InGaZnO4 in the amorphous state, reaction In-O + H2O → In-OH + H-O of one molecule with one In-O bond, at one 2.19 Å bond picked as typical, with the attacked In bonded to 6 O, and the leaving O to 4 In at angles of 108°, 112° and 139° to the bond, with the molecule beside it, before it reacts by r2SCAN+rVV10 (remark: a learned potential made the glass; other bonds change too) → Bader charge on the attacked In atom 1.97 e, Bader charge on the leaving O atom -1.26 e, net atomic charge of the molecule's O from Bader analysis -1.35 e, Bader charge of the transferred hydrogen 0.65 e